DFT results

Formula  Symmetry  Method  Energy of formation [eV/atom]
Y₂Au₂Sn  #136  r²SCAN  -0.92